formula & space group & theory & result \\
\hline
Cs2ZnI4 & No. 62 & r²SCAN+rVV10 & electron effective mass along b 0.37 m_0; conduction-band effective mass along c 1.1 m_0; electron effective mass m_e* along the a direction 1.1 m_0 \\
Ta2FeRuAs2 & No. 6 & DFT-r2SCAN & effective mass of electrons at an angle of 16° to the normal of the ab plane 0.35 m_0; effective mass of electrons in the plane perpendicular to that direction 0.34 m_0 \\
orthorhombic LiTiO(PO4) & - & DFT-r2SCAN & electron effective mass along b 8.9 m_0; conduction-band effective mass along c 18 m_0; electron effective mass m_e* along the a direction 19 m_0 \\
RbCrP2Se3S4 & No. 5 & r²SCAN+rVV10 & electron effective mass along b 1.8 m_0; effective electron mass at 11° to the a* axis 7.0 m_0; conduction-band effective mass at 11° from the c axis 12 m_0 \\
La2NiSnO6 & No. 14 & r²SCAN+U & effective mass of electrons at an angle of 3° to the normal of the ab plane 1.6 m_0; electron effective mass along b 3.1 m_0; m_e* at 3° from a 3.3 m_0 \\
YMgScSe4 & No. 74 & r²SCAN+rVV10 & electron effective mass along b 0.50 m_0; electron effective mass m_e* along the a direction 0.52 m_0; conduction-band effective mass along c 0.53 m_0 \\
C12H16NiS8 & P1 & r²SCAN+rVV10 & effective mass of electrons at an angle of 7° to the normal of the ab plane 0.37 m_0; electron effective mass along a direction 23° from [1−10] 4.1 m_0; m_e* at 13° from a 6.8 m_0 \\
Fr3LuF6 & No. 87 & DFT-r2SCAN & m_n* parallel to the (001) plane 0.39 m_0; conduction-band effective mass along c 0.45 m_0 \\
C14H10Cl3NO4 & No. 5 & r²SCAN+rVV10 & conduction-band effective mass at 6° from the c axis 12 m_0 \\
Cs3Sn2GeBr9 & No. 164 & r²SCAN+rVV10 & m_n* parallel to the (001) plane 0.26 m_0; conduction-band effective mass along c 0.25 m_0 \\
8-MnP4 & - & DFT-r2SCAN & electron effective mass along a direction 3° from [10−1] 1.3 m_0; electron effective mass along b 1.4 m_0; effective electron mass at 28° to the a* axis 2.2 m_0 \\
Ba2Ag(PO4)2 & No. 12 & DFT-r2SCAN & electron effective mass along b 1.9 m_0; m_e* at 2° from a 6.5 m_0 \\
Tl2PaBr4Cl2 & No. 12 & r²SCAN+rVV10 & electron effective mass along b 4.7 m_0; electron effective mass along a direction 6° from [10−1] 5.8 m_0; effective mass of electrons at an angle of 25° to the normal of the ab plane 12 m_0 \\
Tl2CdSiS4 & No. 121 & r²SCAN+rVV10 & m_n* parallel to the (001) plane 0.82 m_0; conduction-band effective mass along c 0.20 m_0 \\
K2Co3Se4 & No. 69 & DFT-r2SCAN & electron effective mass m_e* along the a direction 1.0 m_0; electron effective mass along b 2.3 m_0; conduction-band effective mass along c 5.8 m_0 \\
Rb2Er2ZrS6 & C2/m & r²SCAN+rVV10 & electron effective mass along b 0.48 m_0; electron effective mass perpendicular to the bc plane 0.82 m_0; conduction-band effective mass along c 1.7 m_0 \\
C17H9Cl2NO3Zn & P-1 & r²SCAN+rVV10 & m_e* at 3° from a 2.3 m_0; effective mass of electrons at an angle of 8° to the normal of the ab plane 11 m_0; electron effective mass m* along a direction tilted 3° from the reciprocal axis b* 39 m_0 \\
TiCl2F & No. 71 & r²SCAN+U+rVV10 & electron effective mass along b 1.3 m_0; electron effective mass m_e* along the a direction 1.8 m_0 \\
Mg2MnMoO6 & No. 1 & r²SCAN+U & electron effective mass along a direction 18° from [10−1] 0.83 m_0; effective electron mass at 21° to the a* axis 2.5 m_0; m_e* at 14° from b 8.6 m_0 \\
CrTa2F12 & P-1 & r²SCAN+U+rVV10 & electron effective mass along a direction 10° from [01−1] 9.6 m_0; electron effective mass along a direction 21° from [011] 20 m_0 \\
UCl3·7H2O & P-1 & r²SCAN+rVV10 & electron effective mass along a direction 11° from [11−1] 0.74 m_0; electron effective mass along a direction 17° from [111] 0.78 m_0; electron effective mass along a direction 10° from [1−10] 0.82 m_0 \\
MgCdSe2 & No. 8 & r²SCAN+rVV10 & effective electron mass at 14° to the a* axis 0.16 m_0; electron effective mass along b 0.18 m_0; conduction-band effective mass at 14° from the c axis 0.19 m_0 \\
RbVI3 & No. 185 & r²SCAN+U+rVV10 & m_n* parallel to the (001) plane 36 m_0; conduction-band effective mass along c 8.1 m_0 \\
Na2SnSiO4(CO3) & No. 11 & DFT-r2SCAN & electron effective mass along b 0.49 m_0; effective electron mass at 6° to the a* axis 0.58 m_0; conduction-band effective mass at 6° from the c axis 0.85 m_0 \\
K4Er(P3O9)2Cl·3H2O & No. 176 & DFT-r2SCAN & m_n* parallel to the (001) plane 0.54 m_0; conduction-band effective mass along c 0.57 m_0 \\
CeHCl2 & P63/mmc & r²SCAN+rVV10 & m_n* parallel to the (001) plane 18 m_0 \\
Cd(BF4)2 & No. 15 & DFT-r2SCAN & electron effective mass along a direction 16° from [101] 0.77 m_0; electron effective mass along a direction 20° from [10−1] 0.80 m_0; electron effective mass along b 1.0 m_0 \\
Na4YSc3Se8 & R-3m & DFT-r2SCAN & m_n* parallel to the (001) plane 0.70 m_0; conduction-band effective mass along c 1.3 m_0 \\
Rb2ZrW3O12 & No. 5 & DFT-r2SCAN & effective mass of electrons at an angle of 18° to the normal of the ab plane 2.2 m_0; electron effective mass along b 2.6 m_0; m_e* at 18° from a 26 m_0 \\
TlIn3Br4 & Cmmm & r²SCAN+rVV10 & electron effective mass m_e* along the a direction 0.29 m_0; conduction-band effective mass along c 0.30 m_0; electron effective mass along b 0.31 m_0 \\
Se2O2F2 & C2 & r²SCAN+rVV10 & effective electron mass at 7° to the a* axis 0.48 m_0; conduction-band effective mass at 7° from the c axis 1.9 m_0; electron effective mass along b 12 m_0 \\
Sr3Ga2P4 & No. 15 & DFT-r2SCAN & electron effective mass along b 0.35 m_0; effective electron mass at 9° to the a* axis 0.67 m_0; conduction-band effective mass at 9° from the c axis 0.82 m_0 \\